Simulation summary

compound; case; functional; Zn-O Wiberg bond order (bond to the leaving group)
first transition state in the aqueous cleavage of the Zn-O bond of Zn(OH)(H2O)2-OGa(OH)2(H2O) (a cluster model of an oxide of In, Ga, Zn or Sn, such as IGZO or ITO) by HF; "3 further explicit waters, etchant at 1 mol/L, a path on which the metal first binds the new group; at this point: Zn-F forms"; ωB97M-V/SMD//B3LYP-D4; 0.15